DFT results

At the r2SCAN ΔSCF on r2SCAN+rVV10 geometries level, a C atom (bonded to H and 2 C) of intact adsorbed NiCp2 on clean (110) surface of RuAl (coverage = 1.00/nm2) (remark: not checked against measurements; partly dissociated, with a bond stretched by over 18%) shows a work-function-corrected C 1s binding energy shift vs. C with 4 bonded H neighbours in CH4 vapour (Φ of the adsorbate-free surface added) of -2.56 eV, an initial-state C 1s binding energy shift (vs. C bound to 4 H in gaseous CH4, work function of the adsorbate-free surface added) of 1.84 eV and a final-state (FS) term of the C 1s CLS (ref. C bound to 4 H in CH4 gas, adsorbate-free surface WF added) of -4.40 eV.

At the transition-state theory on rev-vdW-DF2//r2SCAN+rVV10 level, the reaction H2S(g) → SH* + H* (dissociative adsorption; SH goes to the In atom and H to the As atom) at two bonded surface atoms (bare In and bare As) on clean (110) face of InAs (periodic surface cell, 1.57 nm²) (remark: r2SCAN+rVV10 missed its lab check on barriers) shows a log10 of the reaction rate per free site in s⁻¹ from the gas at 1 Torr and 400 °C of 0.4, a log10 of the reaction rate per free site in s⁻¹ from the gas at 1 Torr and 550 °C of 0.8, a log10 of the reaction rate per free site in s⁻¹ from the gas at 1 Torr and 700 °C of 1.2, a log10 of the surface reaction rate constant in s⁻¹, starting from the adsorbed state, at 400 °C of 6.0, a log10 of the surface reaction rate constant in s⁻¹, starting from the adsorbed state, at 550 °C of 7.3 and a log10 of the surface reaction rate constant in s⁻¹, starting from the adsorbed state, at 700 °C of 8.1.

According to r2SCAN on HSE06 geometries, the V_{O}–N_{O} pair in zircon (ZrSiO4) (charge 0, spin 1/2, about Cs symmetry, nucleus: Zr with 1 N at 2.11 Å and 7 O at 2.14 to 2.34 Å, 3.55 Å from the atom with the most spin) (remark: this charge is never the stable one) has an e²qQ/h (⁹¹Zr) of -31.5 MHz and a spin-up minus spin-down electron count in the atom's Voronoi cell of 0.027 electrons.

At the PBEsol level, Ti at the coincidence-site interface joining W(001) to TiN(001) (areal solute density 1/0.80 nm⁻², commensurate 8:9 surface cells, θ = 45°, ε(TiN) = -0.2%, -0.2%) (remark: not checked against measurements; an idealized interface, with no sites tried inside the TiN) shows a segregation energy at the preferred site with respect to the substitutional position in bulk W (negative = exothermic) of -0.29 eV.

At the harmonic transition-state theory on RPBE//rev-vdW-DF2 level, RhCl(PF3)2* → RhCl(PF3)* + PF3* on Rh(211) precovered with 4.5 Si atoms/nm² (cell cross-section 1.78 nm^2) (remark: a bond is so stretched that an adsorbate may be little more than its pieces; it may split as it lands; no saddle, as the path falls straight to the products; may be too fast, as any rise to the separated fragments isn't counted; further bonds break past the saddle) shows a log10 of the forward rate coefficient in s⁻¹ at 200 °C of 9.9, a log10 of the forward rate coefficient in s⁻¹ at 300 °C of 10.3 and a log10 of the forward rate coefficient in s⁻¹ at 400 °C of 10.6.

At the r2SCAN on r2SCAN+rVV10 geometries level, a Hf atom (in C6H16HfN2; bonded to 2 N, and to 3 O of the surface) of the adsorbed product of the step O-H* + O-Hf(NEtMe)3* → (O)2Hf(NEtMe)2* + HNEtMe (earlier: Hf(NEtMe)4 binds at O-H and loses NEtMe as HNEtMe) on am-HfO2 with a surface OH concentration of 6.7 per nm² (coverage = 0.84/nm2) (remark: one small patch, and a learned potential made the glass; the product may have lower forms) shows a ground-state Bader charge of Hf of 2.48 e, a Bader charge of Hf with the core hole (hole charge included) of 2.53 e and a Bader electron gain ΔN of the adsorbate in response to core ionization (overestimates the transferred charge) of 0.39.

According to PBEsol, the band of the Si-O stretch of OH bonded to Si (mixed with the bend of OH bonded to Si; motion of the slab's own bonds; the lower in wavenumber of 2 such; one mode per cell) at the reacting site before the step O-MoOCl3* + H → O-MoOCl2* + HCl (earlier: MoOCl4 binds at O-H and loses Cl as HCl) on low-cristobalite SiO2(101) (single-silanol coverage: 4.9 nm⁻²) (supercell cross-section 1.6 nm²) (remark: not checked against measurements; less sure, as it couples to atoms that were held) has an IIR per cell (E ⊥ surface) of 19 km/mol.

According to r²SCAN, interstitial N next to interstitial N in 4H-SiC (P63mc) (in its lowest form at each charge) (remark: not checked against measurements) has a lowest principal value of the elastic dipole tensor for q = -2, EF = E_VBM (positive = expansive) of 16.3 eV, a second-largest principal value of the elastic dipole tensor Pij at q = -2 with the Fermi level at the valence band edge (positive sign for expansion) of 19.8 eV and a largest elastic dipole eigenvalue at charge -2, Fermi energy at the valence-band maximum (positive if the lattice expands) of 46.4 eV.

According to r2SCAN+rVV10, the reaction Sn-O + HBr → Sn-Br + H-O of one molecule with one Sn-O bond in amorphous SnO2 network (before exposure to the molecule, at one Sn–O bond (2.23 Å) selected for a low-lying transition state, attacked Sn with 6 O neighbours, leaving O with 3 Sn neighbours at 99° and 147° to the bond) (remark: a learned potential made the glass) has a QTAIM charge of the attacked Sn center of 2.54 e and a net atomic charge of the leaving O from Bader analysis of -1.29 e.

At the r2SCAN+rVV10 level, a short-circuited TaN(001)/Hf0.5Zr0.5O2(001)/TaN(001) heterostructure with Hf0.5Zr0.5O2 in the polar orthorhombic phase (Pca2_1) (8 cation layers, ordered alloy, rock-salt TaN strained to match the film, abrupt interfaces, single domain, polarization referenced to cubic fluorite) (remark: not checked against measurements; the electrode is strained by up to 6.9%) shows an out-of-plane electric field in the film (negative when opposite to the polarization) of -2.9 MV/cm.

According to r²SCAN, an O atom (bonded to 1 Ga and 3 Zn; 3.11 Å from the defect) at an O vacancy with one H 4.0 Å away (charge -1; as H on metal; the missing O was bonded to 2 Ga and 2 Zn; the metals nearest to the vacant site are Ga at 1.3 Å, Zn at 1.8 Å, Zn at 2.0 Å, Zn at 3.1 Å and Ga at 3.6 Å) in amorphous phase of In-Ga-Zn-O with 1:3:6 cation stoichiometry (remark: not checked against measurements; a learned potential made the glass; metals trap two of the electrons, and in HSE06 such forms are almost never as stable as charge +1; includes a lasting rearrangement of the glass; without the cell's charged background, about 0.2 eV higher per unit of positive charge; with the core hole its sign may differ) has an initial-state O 1s binding energy relative to the average for oxygen in the defect-free film of 0.23 eV and an O 1s binding energy shift in the initial-state approximation, relative to the same atom without the defect of 0.24 eV.

According to HSE06 (relaxed in HSE06), the Cl_O defect in a-In-Zn-O (In/Zn = 5/1) (In–O bond distances of 2.04, 2.11 and 2.15 Å at this oxygen site before the defect is introduced) (remark: a learned potential made the glass; not checked against measurements; one site in one model) has a Fermi level, counted upwards from the conduction band minimum, at which the ion takes two electrons and parts into a neutral O vacancy and a distant ion (charge +1) of 0.85 eV.

At the LAK ΔSCF on r2SCAN geometries level, an O atom (neighbours In at 2.04 Å (which has 5 O), In at 2.07 Å (5 O), In at 2.13 Å (5 O); 3.8 Å from the defect) at an O vacancy with one H 2.2 Å away (charge -1; as H on metal; the missing O was bonded to 1 In, 1 Ga and 2 Zn; the metals nearest to the vacant site are Zn at 1.4 Å, Ga at 1.5 Å, Zn at 2.0 Å, In at 2.4 Å and Zn at 3.4 Å) in amorphous phase of In-Ga-Zn-O with 4:2:3 cation stoichiometry (remark: not checked against measurements; a learned potential made the glass; it may ionize in a larger cell; metals trap two of the electrons, and in HSE06 such forms are almost never as stable as charge +1; without the cell's charged background, about 0.2 eV higher per unit of positive charge) shows a ΔBE(O 1s) relative to the O mean in the defect-free film of -0.28 eV.

According to RPBE//rev-vdW-DF2, SiF4 adsorbed on the Si-terminated NbSi2(10-12) surface pre-covered by 5.2 Cl nm⁻² (cell cross-section 1.53 nm^2) (remark: the same calculation in rev-vdW-DF2 missed its lab check on clean surfaces) has an adsorption energy E_ads (negative = bound) of 0.15 eV and an adsorption energy relative to that on the clean surface (positive = destabilized) of 0.07 eV.

At the ωB97M-V/C-PCM//B3LYP-D4 level, the aqueous-phase reaction of OH⁻ with Si(OH)3-SiH2SiH3 (Si cluster model) that breaks the Si-Si bond (1 M etchant, 3 more waters treated explicitly, associative channel) (remark: this method missed its lab check; the change with temperature is unreliable) shows a log10(k_Eyring/s⁻¹) per bond at 80 °C with 1 mol/L etchant of 5.9.

At the rev-vdW-DF2 on r2SCAN+rVV10 geometries level, the reaction Si-CH3 + CH3OH → Si-OCH3 + CH4 of one molecule with one Si-CH3 bond in amorphous organosilicate dielectric (SiCOH) averaging 0.33 methyl groups per silicon atom (simulated as Si30C10O55H30) (3-bond average, typical sites) (remark: the same calculation in r2SCAN+rVV10 missed its lab check on reaction energies; the glass is a bond-switching model) shows a ΔE_rxn (vs. free molecule + empty glass, by-product removed to the gas phase, negative = favourable) of -1.16 eV.